orthorhombic Sr5Sn2As6 in No. 55 / r2SCAN+rVV10 / second-order elastic constant C44 25.5 GPa / second-order elastic constant C55 19.8 GPa / second-order elastic constant C66 36.0 GPa
cubic GdCu4Ag in No. 216, 155Gd Mössbauer spectrum / r²SCAN / δ(Gd) relative to the SmPd3 source 0.25 mm/s / Gd quadrupole coupling constant -0.08 mm/s
tetragonal HfZr6Al in No. 123 / r²SCAN / reflectance at 450 nm 52 % / reflectance at 550 nm 62 % / reflectance at 633 nm 65 % / reflectance at 650 nm 66 %
Ca2Ag5F12 in P-1 / r²SCAN / second-order elastic constant C24 -13.0 GPa / second-order elastic constant C25 4.8 GPa / second-order elastic constant C26 0.2 GPa / second-order elastic constant C34 -7.7 GPa / second-order elastic constant C35 5.2 GPa / second-order elastic constant C36 7.0 GPa
FrRb5F6 in C2/m / r²SCAN / effective mass of electrons 0.45 m0
tetragonal EuGdV2O8 in No. 119 / r2SCAN shifted to the HSE06 gap / photon energy at which the direct absorption coefficient reaches 1 μm⁻¹ 3.46 eV / calculated absorption onset relative to the band gap 0.00 eV / photon energy at which the direct absorption coefficient reaches 10 μm⁻¹ 6.68 eV / α_direct at λ = 589 nm 0.00 per μm / ideal solar cell efficiency for a 0.5 μm thick absorber with direct absorption only 1.4 %
hexagonal Ti4C2AsSe in No. 187 / r²SCAN / 4p orbital population per As atom (occupied states) 3.7 / occupied As 4p band centre relative to EF -3.20 eV / 4p orbital population per Se atom (occupied states) 4.6 / occupied Se 4p band centre relative to EF -4.63 eV
rhombohedral ZnNi2SbO6 in No. 146 / r2SCAN+U / formation energy -1.4 eV/atom